Calculated properties

We ran r²SCAN-L on Zr$_{4}$GaSiC$_{2}$ (#187) and found that its atomic volume is 16.6 Å³ per atom.
We ran PET-OMat-S (machine-learned potential) on Co$_{6}$Ni$_{2}$AgAl$_{6}$ (#69) and found that its bulk modulus K is 152 GPa.
When MgSc2Rh (P4/mmm) is calculated with PET-OMat-S (machine-learned potential), the atomic volume is 20.2 Å³ per atom.
We ran r²SCAN on TiB (Pnma) (+4.5% uniaxial strain along [100], other dimensions held) and found that its DOS within ~0.2 eV of E$_{F}$ is 0.475 states/eV per atom, its strain-induced change in total energy is 27.31 meV atom⁻¹ and its uniaxial normal stress (compression negative) is 17.64 GPa.
When CaMgMo$_{2}$N$_{6}$ (#1) (+1% (010) biaxial strain) is calculated with r²SCAN, the average electron effective mass is 0.83 mₑ.
When Mg2La3LuO8 (Amm2) is calculated with LAK (remark: doubtful), the directionally averaged hole effective mass (harmonic mean) is 1.974 mₑ.
We ran PBEsol on Co$_{3}$NiAl$_{2}$ (#8) and found that its a is 10.38 Å, its b lattice parameter is 2.627 Å, its lattice parameter c is 5.047 Å, its density is 7.130 g/cm³, its mean nearest-neighbour distance is 2.420 Å and its conventional unit cell angle β is 101.7 deg.
We ran r²SCAN on Nb$_{2}$RuAg$_{3}$ (#194) and found that its bulk modulus K is 163 GPa.